rev-vdW-DF2//r²SCAN+rVV10 predicts that SiH4/monolayer WSe2, freestanding (non-dissociative adsorption, θ = 0.66 nm⁻²) (remark: not checked against measurements) has an adsorption energy (negative if bound) of -0.18 eV.
HSE06-D3//r²SCAN+rVV10 predicts that adsorption of SiCl4 on fluorinated anatase TiO2(101) bearing 5.2 terminal and 5.2 bridging F per nm² (non-dissociative adsorption, θ = 0.86 nm⁻²) (remark: not checked against measurements) has an adsorption energy (negative if bound) of -0.49 eV.
rev-vdW-DF2//r²SCAN+rVV10 predicts that O/β-Si3N4(10-10) (bare surface) (adsorbate surface density 0.76 × 10¹⁸ m⁻²) (remark: not checked against measurements; a bond of the surface opens) has an adsorption energy (negative if bound) of -6.93 eV and an E(adsorbate/surface) − E(surface) − ½E(O2) of -3.85 eV.
r²SCAN+rVV10//rev-vdW-DF2 gives IrAl(110) slab with Al/Ir termination carrying adsorbed Al(CH3CH(CH2)CH3)F2 (remark: the same calculation in rev-vdW-DF2 missed its lab check) an adsorption energy E_ads (negative = bound) of -2.49 eV and a ΔE_form (ref. Al(s), CH4(g), HF(g), H2(g)) of -2.32 eV.
HSE06-D3//r²SCAN+rVV10 predicts that the enol tautomer of acetylacetone on pristine InP(110) (non-dissociative adsorption, θ = 0.68 nm⁻²) (remark: the same calculation in r2SCAN+rVV10 missed its lab check) has an adsorption energy (negative if bound) of -1.16 eV.
rev-vdW-DF2 gives Mo(CO)6 on clean Ni(111) (non-dissociative adsorption, θ = 1.20 nm⁻²) (remark: the same calculation in r2SCAN+rVV10 missed its lab check; at best metastable, as a reacted form is lower in r2SCAN+rVV10) an adsorption energy (negative if bound) of -2.31 eV.
RPBE-D3//r²SCAN+rVV10 gives AlMeCl2 adsorbed on hydroxylated α-Al2O3(0001), with 15.3 bridging OH per nm² (non-dissociative adsorption, θ = 0.73 nm⁻²) (remark: not checked against measurements; counts from the monomer, though the vapour can be largely dimers) an adsorption energy (negative if bound) of -2.05 eV.
vdW-DF2 predicts that TiN(111) with a full layer of O in place of the next N layer, with adsorbed NF3 (non-dissociative adsorption, θ = 1.08 nm⁻²) (remark: not checked against measurements; an idealized termination; at best metastable, as a reacted form is lower in r2SCAN+rVV10) has an adsorption energy (negative if bound) of -0.19 eV.